{"compound": "MgSeS (S content 88.9%)", "space_group": "F-43m", "system": "chemically disordered alloy", "method": "r²SCAN+rVV10", "ΔH_mix [meV per atom]": 2.2, "Ω (regular solution model) [eV per shared site]": 0.045, "ρ_calc [g/cm^3]": 2.23, "volume expansion relative to Vegard's rule [%]": 0.0}
{"compound": "Cu2MgSiSe3S", "space_group": "Pmn21", "system": "chemically disordered alloy", "method": "r2SCAN", "ΔH_mix [meV per atom]": 5.1, "Ω (regular solution model) [eV per shared site]": 0.055, "ρ_calc [g/cm^3]": 4.42, "volume expansion relative to Vegard's rule [%]": -0.1}
{"compound": "(Sc0.375Lu0.625)2O3", "space_group": "Ia-3", "system": "chemically disordered alloy", "method": "r2SCAN", "ΔH_mix [meV per atom]": 14.1, "Ω (regular solution model) [eV per shared site]": 0.150, "ρ_calc [g/cm^3]": 7.60, "volume expansion relative to Vegard's rule [%]": 0.1}
{"compound": "Ti2Ga0.75Ge0.25C", "space_group": "P63/mmc", "system": "chemically disordered alloy", "method": "r2SCAN", "ΔH_mix [meV per atom]": -9.2, "Ω (regular solution model) [eV per shared site]": -0.197, "ρ_calc [g/cm^3]": 5.47, "volume expansion relative to Vegard's rule [%]": -0.1}
{"compound": "Bi2Sb2GeTe7", "space_group": "P-3m1", "system": "random alloy", "method": "r²SCAN+rVV10", "ΔH_mix [meV per atom]": 0.7, "Ω (regular solution model) [eV per shared site]": 0.009, "ρ_calc [g/cm^3]": 6.89, "volume expansion relative to Vegard's rule [%]": 0.3}
{"compound": "SrZr0.625Sn0.375O3", "space_group": "I4/mcm", "system": "random alloy", "method": "r2SCAN", "remark": "The cell didn't keep the structure that is given, since the atoms of one kind of site moved 0.33 Å together, so its values are those of a distorted form", "ΔH_mix [meV per atom]": -12.6, "Ω (regular solution model) [eV per shared site]": -0.268, "ρ_calc [g/cm^3]": 5.76, "volume expansion relative to Vegard's rule [%]": 0.1}
{"compound": "(Ga0.9375Dy0.0625)2O3", "space_group": "C2/m", "system": "chemically disordered alloy", "method": "r2SCAN", "ΔH_mix [meV per atom]": 31.7, "Ω (regular solution model) [eV per shared site]": 1.353, "ρ_calc [g/cm^3]": 6.13, "volume expansion relative to Vegard's rule [%]": 0.8}
{"compound": "YMgZn0.238Al0.762", "space_group": "P-62m", "system": "chemically disordered alloy", "method": "r2SCAN", "ΔH_mix [meV per atom]": 1.1, "Ω (regular solution model) [eV per shared site]": 0.019, "ρ_calc [g/cm^3]": 3.53, "volume expansion relative to Vegard's rule [%]": -0.2}